DFT results

## Ca2AgPt3 (R-3m)
AM05 results
formation energy: -0.71 eV per atom

## Ru2N (Pnnm)
HSE06 results
formation energy: 0.47 eV per atom

## CsLiSe (P-6m2)
MACE-MPA-0 (machine-learned potential) results
formation energy: -1.13 eV per atom

## ordered Sr0.8Ba0.2S (I4/mmm)
AM05 results
formation energy: -2.09 eV per atom

## GaAlAsN (P3m1)
SCAN results
remark: doubtful: it includes the strain energy of another functional's geometry
formation energy: -0.36 eV per atom

## Mo2Nb2CN3 (Pmm2)
SCAN results
remark: doubtful: it includes the strain energy of another functional's geometry
formation energy: -0.87 eV per atom

## Zr3Hf2NbN6 (P3m1)
HSE06 results
remark: doubtful: it includes the strain energy of another functional's geometry
formation energy: -1.69 eV per atom

## AlTi (Cmme)
LDA results
formation energy: -0.19 eV per atom
measured: AlTi (δ): formation enthalpy = -73.9 kJ/mol